r2SCAN on r2SCAN+rVV10 geometries run on hydroxylated α-cristobalite SiO2(101) (single silanols, 4.9 OH/nm²), C atom (in C2H6NSi; bonded to 2 H, N and Si) of the adsorbed product of the step O-SiH(NMe2)2* → O-SiH(NMeCH2)* + HNMe2 (earlier: SiH(NMe2)3 binds at O-H and loses NMe2 as HNMe2), coverage 0.61 per nm² (remark: the product may have lower forms) finished: ground-state QTAIM charge of C = -0.43 e, Bader charge of C with the core hole (hole charge included) = -1.06 e, increase in the adsorbate's Bader electron population with the core hole (an overestimate of the charge transfer) = 0.12
r2SCAN on r2SCAN+rVV10 geometries run on Ru(0001) surface with a monolayer of hydrogen adsorbed at fcc hollow sites, C atom (in C2H5O; bonded to 3 H and C) of reacted MeCHO (turned into C2H5O (with H from the slab, on Ru)), coverage 0.99 per nm² (remark: other products may be lower; the hole is probably overscreened in this small cell) finished: Bader charge of C with the core hole (hole charge included) = -1.13 e, increase in the adsorbate's Bader electron population with the core hole (an overestimate of the charge transfer) = 0.31
r2SCAN on r2SCAN+rVV10 geometries run on hydroxyl-covered monoclinic HfO2(-111) with OH densities of 2.3 nm⁻² (terminal) and 2.3 nm⁻² (bridging), C atom (bonded to H, N and C) of intact adsorbed pyrrole, coverage 0.76 per nm² finished: ground-state QTAIM charge of C = 0.30 e, Bader charge of C with the core hole (hole charge included) = -0.74 e, increase in the adsorbate's Bader electron population with the core hole (an overestimate of the charge transfer) = 0.14
r2SCAN on r2SCAN+rVV10 geometries run on clean (0001)-oriented α-Al2O3 surface, C atom (bonded to 3 F and C) of intact adsorbed CF3COOH, coverage 0.73 per nm² (remark: at best metastable, as a reacted form is lower; a bond of the surface opens; less sure, as electrons probably drifted into a level that the hole pulls down) finished: Bader charge of C with the core hole (hole charge included) = 0.89 e, increase in the adsorbate's Bader electron population with the core hole (an overestimate of the charge transfer) = 0.32
r2SCAN on r2SCAN+rVV10 geometries run on clean Mo(110), C atom (in C6H14N; bonded to 3 H and C; one of 4 alike) of the adsorbed product of the step SiH3(NiPr2) → SiH3* + NiPr2*, coverage 0.89 per nm² (remark: the product may have lower forms) finished: ground-state QTAIM charge of C = 0.02 e, Bader charge of C with the core hole (hole charge included) = -1.12 e, increase in the adsorbate's Bader electron population with the core hole (an overestimate of the charge transfer) = 0.56, max–min spread in initial-state C 1s chemical shifts among like atoms = 0.06 eV